Computed values

amorphous SiO2 with 4.1 OH per nm², surface O atom (bonded to Si, and to Si of the adsorbate; 0.4 Å below the adsorbate-free surface's top heavy atom) beside the adsorbed product of the step O-H* + SiH2(NHtBu)2 → O-SiH2(NHtBu)* + tBuNH2, coverage 0.69 per nm² / r2SCAN on r2SCAN+rVV10 geometries (remark: one small patch, and a learned potential made the glass; the surface is metastable, as it has a lower form; the product may have lower forms) / Bader effective charge of oxygen in the ground state -1.63 e / Bader charge of O with the core hole (hole charge included) -0.90 e